Computed values

crystal & symmetry & theory & result \\
\hline
AgRb$_{3}$Se$_{2}$ & R$\bar{3}$c & r²SCAN+rVV10 & field gradient Vzz (Rb) 3.25 ×10²¹ V/m²; field gradient's asymmetry (Rb) 0.60; quadrupole coupling size (Rb) 10.5 MHz; highest NQR line (Rb) 5.55 MHz; field gradient Vzz (Ag) -23.4 ×10²¹ V/m²; field gradient's asymmetry (Ag) 0.00 \\
Re$_{3}$YbO$_{12}$ & P6$_{3}$/m & r2SCAN & field gradient Vzz (Re) -3.76 ×10²¹ V/m²; field gradient's asymmetry (Re) 0.04; quadrupole coupling size (Re) 176 MHz; highest NQR line (Re) 52.9 MHz \\
Cs2NaYAt6 & Fm-3m & r²SCAN+rVV10 & field gradient Vzz (Cs) 0.00 ×10²¹ V/m²; field gradient Vzz (Na) 0.00 ×10²¹ V/m²; field gradient Vzz (Y) 0.00 ×10²¹ V/m²; field gradient Vzz (At) 31.4 ×10²¹ V/m²; field gradient's asymmetry (At) 0.00 \\
VZnP$_{2}$O$_{7}$ & P2$_{1}$/c & r²SCAN+U & field gradient Vzz (Zn) 6.89 ×10²¹ V/m²; field gradient's asymmetry (Zn) 0.07; quadrupole coupling size (Zn) 20.3 MHz; highest NQR line (Zn) 6.09 MHz; field gradient Vzz (V) -1.64 ×10²¹ V/m²; field gradient's asymmetry (V) 0.64 \\
SnPd$_{6}$Sb$_{2}$ & P$\bar{6}$2m & r2SCAN & field gradient Vzz (Sn) 12.0 ×10²¹ V/m²; field gradient's asymmetry (Sn) 0.00; field gradient Vzz (Sb) 17.3 ×10²¹ V/m²; field gradient's asymmetry (Sb) 0.00; quadrupole coupling size (Sb) 227 MHz; highest NQR line (Sb) 68.2 MHz \\
C8H22Al2F2N2O8P2 & P-1 & r²SCAN+rVV10 & field gradient Vzz (N) 2.81 ×10²¹ V/m²; field gradient's asymmetry (N) 0.76; quadrupole coupling size (N) 1.39 MHz; highest NQR line (N) 1.30 MHz; field gradient Vzz (Al) -0.97 ×10²¹ V/m²; field gradient's asymmetry (Al) 0.15 \\
NbFrTe$_{3}$ & P6$_{3}$mc & r²SCAN+rVV10 & field gradient Vzz (Te) 20.6 ×10²¹ V/m²; field gradient's asymmetry (Te) 0.59 \\
Mo$_{2}$Nb$_{2}$Ta$_{3}$ & R$\bar{3}$m & r2SCAN & field gradient Vzz (Nb) 0.86 ×10²¹ V/m²; field gradient's asymmetry (Nb) 0.00; quadrupole coupling size (Nb) 6.62 MHz; highest NQR line (Nb) 1.10 MHz \\
GaSc$_{2}$Ge$_{2}$ & P4/mbm & r2SCAN & field gradient Vzz (Sc) 2.48 ×10²¹ V/m²; field gradient's asymmetry (Sc) 0.30; quadrupole coupling size (Sc) 13.2 MHz; highest NQR line (Sc) 2.80 MHz; field gradient Vzz (Ga) -3.60 ×10²¹ V/m²; field gradient's asymmetry (Ga) 0.00 \\
Ni$_{5}$MnGe & P4/mmm & r2SCAN & field gradient Vzz (Mn) -0.97 ×10²¹ V/m²; field gradient's asymmetry (Mn) 0.00; quadrupole coupling size (Mn) 7.73 MHz; highest NQR line (Mn) 2.32 MHz; field gradient Vzz (Ge) -0.32 ×10²¹ V/m²; field gradient's asymmetry (Ge) 0.00 \\
KAuN$_{12}$ & C2/c & r2SCAN & field gradient Vzz (K) 0.74 ×10²¹ V/m²; field gradient's asymmetry (K) 0.77; quadrupole coupling size (K) 1.07 MHz; highest NQR line (K) 0.588 MHz \\
Co$_{9}$GdSi$_{2}$ & I4$_{1}$/amd & r2SCAN & field gradient Vzz (Gd) 3.75 ×10²¹ V/m²; field gradient's asymmetry (Gd) 0.00; quadrupole coupling size (Gd) 115 MHz; highest NQR line (Gd) 57.6 MHz; field gradient Vzz (Si) 2.27 ×10²¹ V/m²; field gradient's asymmetry (Si) 0.45 \\